Computed values

DFT (PBEsol) gives FePtNi (P3m1) (on the lattice of FeCoNi) an average distance from each atom to its closest neighbor of 2.380 Å and a mean bond length between the Pt site and its 12 nearest neighbours of 2.506 Å.
MACE-MPA-0 (machine-learned potential) gives CoFe3 (Pm-3m, no. 221) a V/N of 11.8 Å^3/atom.
r2SCAN meta-GGA gives AlLuGa2O6 (R3, no. 146) (+2% uniaxial deformation along [0001]) an electron band mass of 0.32 mₑ.
DFT (PBEsol) gives NbP (F-43m, no. 216) an electronic density of states near the Fermi level (within about 0.2 eV) of 1.026 states/eV per atom, an avg. Fermi velocity v_F of 2.947 10⁵ m/s and an E − E(I41md) of 1084 meV per atom.